crystal  symmetry  method  formation energy from the elements [eV atom⁻¹]
cubic ScCu4Zn  F-43m  HSE  -0.22
monoclinic Hg2Zn2SeS3  C2  r2SCAN+D3(BJ)-ATM  -0.61